DFT results

When a neutral Pd vacancy defect (site 5 of 5) in Pd12In3Sb (space group P4/mmm) (32-site supercell, all Δμ = 0 relative to the elemental phases) is calculated with MACE-MPA-0 (machine-learned potential), the formation enthalpy is 0.92 eV.
When the (100) surface of MgCdZn2O4 (space group I-4m2) (11.1 Å film) is calculated with MACE-MPA-0 (machine-learned potential), the surface energy per unit area is 0.47 J m-2.
We ran HSE06 on RuBiO4 (001) (space group P21/c) (film thickness 3.7 Å) (remark: doubtful) and found that its DOS within ~0.2 eV of E_F is 0.144 states/eV per atom.
We ran r2SCAN+D3(BJ) on a neutral S vacancy defect in HfTaSSe3 (space group P3m1) (24-site supercell, all Δμ = 0 relative to the elemental phases) and found that its formation enthalpy is 2.96 eV.
When a neutral Ir-on-Ca antisite in CaIr4Si2 (space group P42/mnm) (28-atom cell) is calculated with r2SCAN, the DOS within ~0.4 eV of E_F is 0.654 states/eV per atom.
We ran r2SCAN on Ti substituting for In (next to 4 P) in In4AlP3Sb2 (space group I-4m2) (1 in 12) and found that its net spin magnetization integrated over the cell is 1 Bohr magnetons and its maximum atom-resolved spin moment is 0.800 Bohr magnetons.
We ran r2SCAN+D3(BJ) on TaV3Te8 (space group R-3m) and found that its a-axis length is 7.378 Å, its lattice constant c is 20.62 Å, its ρ is 6.943 g cm⁻³, its average nearest-neighbour interatomic distance is 2.732 Å and its mean layer spacing is 6.873 Å.
When Nb4InC2P (space group P-6m2) is calculated with HSE06 (remark: doubtful: it includes the strain energy of another functional's geometry), the formation energy from the elements is -0.78 eV atom⁻¹.
When Ta2WMn (space group Fm-3m) is calculated with r2SCAN, the DOS within ~0.4 eV of E_F is 0.634 states/eV per atom.
We ran PET-OMat-S (machine-learned potential) on Ba4Co3NiGa8 (space group Cm) and found that its formation energy from the elements is -0.30 eV atom⁻¹.
We ran PBEsol on Mn3Co2IrSi6 (space group C2/m) and found that its V/N is 10.9 Å³/atom.
When a neutral Mo vacancy defect (site 1 of 3) in W2Mo3S6Se4 (space group Cm) (30-site supercell, all Δμ = 0 relative to the elemental phases) is calculated with r2SCAN+rVV10 (remark: doubtful: it includes the strain energy of another functional's geometry), the formation enthalpy is 6.54 eV.